crystal; symmetry; case; method; theoretical band gap [eV]
AlLuO6Sc2; P-6m2, hexagonal; at 6 GPa; r2SCAN0; 6.41
CdZnTeSe; R3m; -; HSE06@PBE; 1.54
ordered Hf0.75Zr0.25O2; I-42m, tetragonal; -; LDA; 4.29
ordered Sn0.0625Ge0.0625Si0.875; P-42m, tetragonal; -; HSE06@PBE; 0.86